Simulation summary

| formula | space group | case | method | result |
|---|---|---|---|---|
| ordered W₀.₇₅Mo₀.₂₅Se₂ | Pmm2, No. 25 | +3.6% uniaxial strain along [010], other dimensions held | PBE+D3(BJ) | mean distance to the nearest neighbour 2.535 Å; shortest distance from W to its first shell of neighbours 2.531 Å; longest distance from W to its first shell of neighbours 2.537 Å |
| BiMnS3 | C2/m | +2.25% biaxial strain in the (010) plane, other dimensions held | rev-vdW-DF2 | mean distance to the nearest neighbour 2.417 Å; shortest distance from Bi to its first shell of neighbours 2.714 Å; longest distance from Bi to its first shell of neighbours 2.796 Å |